Simulation summary

According to r²SCAN ΔSCF on r²SCAN+rVV10 geometries, an O atom (bonded to C, and to Si of the surface) of intact adsorbed acetone on uncovered (111) face of CoSi2 with a terminal silicon–cobalt–silicon trilayer (0.91 nm⁻² coverage) (remark: not checked against measurements; a bond of the surface opens) has a core-level O 1s binding-energy shift (relative to O bonded to C in gaseous acetone, after adding the adsorbate-free surface's work function) of -1.88 eV, an initial-state part of the O 1s shift (relative to O bonded to C in gaseous acetone, after adding the adsorbate-free surface's work function) of 1.26 eV and a final-state (screening) part of the O 1s shift (relative to O bonded to C in gaseous acetone, after adding the adsorbate-free surface's work function) of -3.14 eV.

At the HSE06 ΔSCF on r²SCAN geometries level, an O atom (of a hydroxyl; neighbours Zn at 2.06 Å (which has 4 O), In at 2.11 Å (5 O), Zn at 2.26 Å (5 O); H at 0.978 Å; 0.98 Å from the defect) at interstitial H (charge +1; as a hydroxyl; nearest metals Zn at 2.2 Å, Ga at 2.4 Å, Zn at 2.6 Å, Zn at 2.7 Å and In at 2.7 Å) in InGaZnO4 quenched into the amorphous state at 270 K ps⁻¹ (remark: a learned potential made the glass; without the cell's charged background, about 0.2 eV higher per unit of positive charge) shows an O 1s BE shift vs. mean O BE of the defect-free film of 1.26 eV.

According to HSE06 ΔSCF on r²SCAN geometries, an O atom (neighbours Ga at 1.85 Å (which has 5 O), Ga at 1.89 Å (5 O), Ga at 1.89 Å (5 O); 3.82 Å from the defect) at an O vacancy holding one H (charge -1; as H on metal; the missing O was bonded to 2 Ga and 1 Zn; nearest metals Ga at 1.2 Å, Ga at 1.8 Å, Zn at 2.5 Å, Ga at 3.3 Å and Ga at 3.3 Å) in amorphous Ga-Zn mixed oxide with a molar Ga-to-Zn ratio of 5:1 (remark: not checked against measurements; a learned potential made the glass; metals trap two of the electrons, and in HSE06 such forms are almost never as stable as charge +1; without the cell's charged background, about 0.2 eV higher per unit of positive charge) has an O 1s BE shift vs. mean O BE of the defect-free film of -0.21 eV.

According to r²SCAN ΔSCF on HSE06 geometries, an O atom (bonded to 1 H at 0.98 Å and 2 Si at 1.74 Å; bonded to the added H; 5.2 Å into the amorphous SiO2 from the interface) at interstitial H (charge +1; 5.1 Å into the amorphous SiO2 from the interface) in a stack of SiO2-on-silicon system with (111) substrate orientation (remark: atoms' shifts narrowly missed their lab check; one small model of the interface; a final state kept from drawing electrons into an empty level) has an O 1s XPS peak shift toward higher binding energy from the average position inside the amorphous SiO2 before the defect is introduced of 4.07 eV.

At the r²SCAN ΔSCF level, an Al-for-Sn substitution (Al_Sn) in tetragonal rutile SnO2 (charge -1, atom: O with 1 Al at 1.95 Å and 2 Sn at 2.04 to 2.06 Å, 2.0 Å from the defect) (remark: such values missed their lab check) shows an O 1s core-level shift relative to the perfect crystal of -0.73 eV, an initial-state component of the oxygen 1s XPS chemical shift, referenced to the defect-free host of -0.83 eV and a core-hole screening component of the oxygen 1s XPS chemical shift vs. the defect-free crystal of 0.10 eV.

According to HSE06 ΔSCF on r²SCAN+rVV10 geometries, an O atom (in a molecule with no bond to the surface; bonded to C; one of 3 alike) of intact adsorbed tricarbonyl(1,3-cyclohexadiene)ruthenium on amorphous SiO2 with 4.1 OH per nm² (coverage 0.69 per nm²) (remark: not checked against measurements; one small patch, and a learned potential made the glass; the surface is metastable, as it has a lower form) has a core-level O 1s binding-energy shift (relative to O bonded to C in gaseous Ru(chd)(CO)3) of -0.47 eV.

According to r²SCAN ΔSCF on r²SCAN+rVV10 geometries, an O atom (in Cl2MoO2; bonded to Mo, and to Al of the surface) of reacted MoO2Cl2 (split into Cl2MoO (on Al and Ru) and O (on Al and Ru)) on clean (110) surface of RuAl (1.00 nm⁻² coverage) (remark: not checked against measurements; other products may be lower) has an O 1s CLS vs. Mo-bonded O in gas-phase MoO2Cl2 (WF of the adsorbate-free surface added) of -3.46 eV, an initial-state part of BE(O 1s) + Φ(adsorbate-free surface) − BE(1s of Mo-bonded O in MoO2Cl2 gas) of -0.52 eV and a core-hole screening part of the O 1s CLS relative to O bonded to Mo in an isolated MoO2Cl2 molecule, with the pre-adsorption surface work function added to the binding energy of -2.94 eV.

According to r²SCAN ΔSCF on r²SCAN+rVV10 geometries, an O atom (in C4H10AlO; bonded to C and Al, and to Ir of the surface) of reacted AlMe2(OiPr) (split into C4H10AlO (on Ir and O) and CH3 (on O)) on Ir(111), with a quarter layer of O in fcc hollows (2×2) (coverage 0.98 per nm²) (remark: not checked against measurements; other products may be lower) has a core-level O 1s binding-energy shift (relative to O bonded to C and Al in gaseous AlMe2(OiPr), after adding the adsorbate-free surface's work function) of -0.26 eV, an initial-state part of the O 1s shift (relative to O bonded to C and Al in gaseous AlMe2(OiPr), after adding the adsorbate-free surface's work function) of 2.45 eV and a final-state (screening) part of the O 1s shift (relative to O bonded to C and Al in gaseous AlMe2(OiPr), after adding the adsorbate-free surface's work function) of -2.71 eV.

According to RPBE ΔSCF on r²SCAN+rVV10 geometries, an O atom (bonded to 3 Pt of the surface) of the adsorbed product of the step RuO4 → RuO3* + O* on Pt(111) (clean surface) (0.94 nm⁻² coverage) (remark: not checked against measurements; the program warned about the relaxation's electronic state; the product may have lower forms) has an O 1s CLS vs. Ru-bonded O in gas-phase RuO4 (WF of the adsorbate-free surface added) of -3.57 eV.

At the HSE06 ΔSCF on r²SCAN geometries level, an O atom (neighbours In at 1.99 Å (which has 5 O), In at 2.04 Å (6 O), In at 2.11 Å (6 O)) in amorphous InGaZnO_x (In/Ga/Zn molar ratio 5/1/3) (quenched sample no. 4, free of defects) (remark: not checked against measurements; a learned potential made the glass) shows an O 1s BE shift vs. mean O BE of the defect-free film of -0.24 eV.

At the r²SCAN ΔSCF level, an O atom (of a hydroxyl; neighbours Ga at 1.98 Å (which has 3 O), In at 2.28 Å (5 O), In at 2.30 Å (6 O); H at 1.009 Å; 1.01 Å from the defect) at interstitial H (charge -1; as a hydroxyl; nearest metals Ga at 2.4 Å, In at 2.7 Å, In at 2.8 Å, In at 2.8 Å and In at 3.2 Å) in amorphous In-Ga mixed oxide with a molar In-to-Ga ratio of 2:1 (remark: a learned potential made the glass; it may ionize in a larger cell; metals trap two of the electrons, and in HSE06 such forms are almost never as stable as charge +1; without the cell's charged background, about 0.2 eV higher per unit of positive charge) shows an O 1s BE shift vs. mean O BE of the defect-free film of 1.26 eV.

According to r²SCAN ΔSCF on HSE06 geometries, an O atom (bonded to 2 Si at 1.64 to 1.67 Å and 1 Hf at 2.21 Å; 0.5 Å into the amorphous SiO2 from the SiO2/HfO2 interface nearest the channel's upper face) in a stack of HfO2-on-SiO2 dielectric stack on the (110) surface of silicon (remark: atoms' shifts narrowly missed their lab check; one small model of the interface) has an O 1s XPS chemical shift referenced to the mean line in the interior of the amorphous SiO2 above the channel of 0.77 eV.

At the r²SCAN ΔSCF level, an O atom (neighbours Ga at 1.85 Å (which has 4 O), Zn at 1.99 Å (5 O), In at 2.19 Å (6 O)) in amorphous InGaZnO_x (In/Ga/Zn molar ratio 2/1/2) (quenched sample no. 3, free of defects) (remark: not checked against measurements; a learned potential made the glass) shows an O 1s BE shift vs. mean O BE of the defect-free film of -0.55 eV.

According to HSE06 ΔSCF on r²SCAN+rVV10 geometries, an O atom (in C3H9HfO3; bonded to C and Hf; one of 3 alike) of the adsorbed product of the step Si-H* + Hf(OMe)4 → Si-Hf(OMe)3* + MeOH on Si(100)-(2×1), with one H on each dimer atom (coverage 0.85 per nm²) (remark: not checked against measurements; the product may have lower forms) has an O 1s binding energy shift relative to O bonded to C and Hf in gas-phase Hf(OMe)4 of -0.22 eV.

According to LAK ΔSCF on r²SCAN geometries, an O atom (neighbours Ga at 1.86 Å (which has 4 O), Zn at 1.97 Å (4 O), In at 2.04 Å (5 O); 3.13 Å from the defect) at an O vacancy (charge 0; the missing O was bonded to 1 In and 2 Ga; nearest metals Ga at 1.5 Å, Ga at 1.6 Å, In at 2.3 Å, Zn at 3.1 Å and Ga at 3.4 Å) in amorphous InGaZnO_x (In/Ga/Zn molar ratio 1/1/2) (remark: not checked against measurements; a learned potential made the glass) has an O 1s BE shift vs. mean O BE of the defect-free film of 0.09 eV.

According to r²SCAN ΔSCF, F on O's site next to interstitial H in HfSiO4 [I41/amd] (charge 0, atom: O with 1 Si at 1.65 Å and 2 Hf at 2.09 to 2.15 Å, 2.2 Å from the defect) (remark: such values missed their lab check) has an O 1s core-level shift relative to the perfect crystal of -0.51 eV, an initial-state component of the oxygen 1s XPS chemical shift, referenced to the defect-free host of -0.44 eV and a core-hole screening component of the oxygen 1s XPS chemical shift vs. the defect-free crystal of -0.07 eV.